{"formula": "reaction C2H4* + O* → CH2CH* + OH* on the Rh(111) surface", "xc": "RPBE//rev-vdW-DF2", "barrier height from the separately adsorbed reactants [eV]": 1.59}
{"formula": "amorphous Al2O3 film surface with an areal OH density of 7.2/nm²", "case": "reaction O-H* + Mo(NMe2)4 → O-Mo(NMe2)3* + HNMe2 (Mo(NMe2)4 = tetrakis(dimethylamido)molybdenum), surface cell area 1.11 nm², p = 10 Pa", "xc": "transition-state theory on HSE06-D3(BJ)//r2SCAN+rVV10", "remark": "r2SCAN+rVV10 missed its lab check on sticking probabilities; a lower path may exist; a lower, reacted state exists; a structure isn't fully relaxed; one patch of a glass that a learned potential made; the slab has a lower form", "Arrhenius E_a of the reaction from the adsorbed state at 250 °C [eV]": 0.21, "lg(k/s⁻¹) for the reaction starting from the adsorbed state, 250 °C": 10.6, "log10(k_−1/s⁻¹) for the reverse step at 250 °C": 12.4, "log10 of the reaction probability per surface collision at 250 °C": -0.1}
{"formula": "Cu(111) surface carrying 9.1 adsorbed sulfur atoms per nm², with no termination before adsorption", "case": "lateral cell area of 0.66 nm²", "xc": "RPBE//r2SCAN+rVV10", "remark": "a rebuilt layer, which a real surface needn't reach; r2SCAN+rVV10 missed its lab check on level shifts", "work function (WF) [eV]": 5.23, "modification-induced work function change, ΔΦ [eV]": 0.57}
{"formula": "N substituting for one Ir atom 0.7 Å beneath the stepped Ir(211) surface", "case": "nitrogen relaxes away from the ideal site", "xc": "BEEF-vdW on rescaled rev-vdW-DF2 geometries", "remark": "the same calculation in rev-vdW-DF2 missed its lab check on pure metals; metastable, as the impurity lies over 1 eV lower away from the site", "ΔE for host + NH3(g) → host with N in place of one Ir + 3/2 H2(g) + Ir(s) [eV]": 2.43, "E_segr from a like site at 4.6 Å depth to this site (negative if exothermic) [eV]": -2.11}
{"formula": "vapor-phase conversion of RhCl(PF3) into RhH2Cl(PF3) via H2 oxidative addition", "xc": "PBE0-D3(BJ)//ωB97X-D3(BJ)", "remark": "the same calculation in ωB97M-V missed its lab check on transition metals' reaction enthalpies", "Δ_rH(298 K) [kJ/mol]": -123.4}
{"formula": "TiSi (titanium monosilicide)", "sg": "Pnma", "case": "free-standing (010) nanofilm (thickness 1.09 nm), at 300 K, for charge transport in the [001] direction in a slab of 6 atomic planes", "xc": "PBEsol on rescaled r2SCAN geometries", "remark": "not checked against measurements", "ballistic conductance per width G/W at -0.2 eV relative to the Fermi level [G₀/nm]": 4.41, "ballistic conductance per width G/W at -0.1 eV relative to the Fermi level [G₀/nm]": 3.33, "ballistic conductance per width G/W at +0.1 eV relative to the Fermi level [G₀/nm]": 4.77, "ballistic conductance per width G/W at +0.2 eV relative to the Fermi level [G₀/nm]": 5.50}
{"formula": "[Ru(C4H4O5)(H2O)4]+ (solvent: water)", "case": "octahedral, doublet, ligand bound by 1 alcohol O and 1 carboxyl O, protonated at carboxyl O; ligand, in any protonation state: L-malate", "xc": "B3LYP-D4/C-PCM with no outer waters", "bond length from Ru to the ligand's alcohol O [Å]": 1.911, "ruthenium–carboxyl oxygen bond length [angstrom]": 2.037, "shortest Ru–OH2 bond length [angstrom]": 2.059, "longest Ru–OH2 bond length [angstrom]": 2.143}
{"formula": "Al3Ni2", "sg": "P-3m1", "case": "bound O–vacancy pair, with the vacancy on the Al site,, the lowest of the inequivalent Al sites, O next to 3 Al, one Ni atom moved from its own site to a site of Al, including the vacancy's formation, O taken from O2 gas, removed Al referred to the pure element", "xc": "RPBE on rescaled r2SCAN geometries", "remark": "not checked against measurements", "dissolution energy neglecting zero-point vibrations [eV]": 0.01, "ZPE-corrected solution energy (ZPE from r2SCAN) [eV]": 0.04}